Computed values

We ran PBEsol ΔSCF on r2SCAN+rVV10 geometries on a C atom (bonded to H, 2 C and La; one of 12 alike) of intact adsorbed La(iPrCp)3 on (101)-oriented α-cristobalite SiO2 with a single-silanol surface concentration of 4.9 × 10¹⁴ cm⁻² (θ = 0.61 nm⁻²) (remark: not checked against measurements; less sure, as electrons probably drifted into a level that the hole pulls down) and found that its core-level C 1s binding-energy shift (relative to C bonded to H, 2 C and La in gaseous La(iPrCp)3, 1.41, 1.42 and 2.85 Å from its heavy neighbours) is -0.49 eV. We ran PBEsol ΔSCF on r2SCAN+rVV10 geometries on a C atom (in C8H13Pt; bonded to 3 H and Pt; one of 2 alike) of the adsorbed product of the step Pt(MeCp)Me3 → Pt(MeCp)Me2* + Me* on Ru(0001) with one hcp-bound O atom per four top-layer Ru atoms (2×2 periodicity) (θ = 0.99 nm⁻²) (remark: not checked against measurements; the product may have lower forms) and found that its C 1s core-level shift (CLS) referenced to C bonded to 3 H and Pt in a free MeCpPtMe3 molecule, with the adsorbate-free substrate's work function added is -0.42 eV. We ran PBEsol ΔSCF on r2SCAN+rVV10 geometries on a C atom (bonded to 2 N, and to Si of the surface) of intact adsorbed 1,3-dimethylimidazol-2-ylidene on Si(100)-(2×1), with one Cl on each dimer atom (coverage 0.85 per nm²) (remark: not checked against measurements; a bond of the surface opens; less sure, as electrons probably drifted into a level that the hole pulls down) and found that its core-level C 1s binding-energy shift (relative to C bonded to 2 N in gaseous IMe) is 1.89 eV. When a C atom (bonded to 3 H and C; one of 8 alike) of intact adsorbed Ti(OiPr)4 on pristine α-Al2O3(0001) (θ = 0.73 nm⁻²) is calculated with r2SCAN ΔSCF on r2SCAN+rVV10 geometries (remark: not checked against measurements), the core-level C 1s binding-energy shift (relative to C bonded to 3 H and C in gaseous Ti(OiPr)4) is -0.14 eV, the initial-state part of the C 1s shift (relative to C bonded to 3 H and C in gaseous Ti(OiPr)4) is 0.66 eV and the final-state (screening) part of the C 1s shift (relative to C bonded to 3 H and C in gaseous Ti(OiPr)4) is -0.80 eV.